Calculated properties

Compound  Space group  Functional  εs
strontium bismuth oxide Sr2Bi2O5  P2_1/c  DFT-r2SCAN  26.3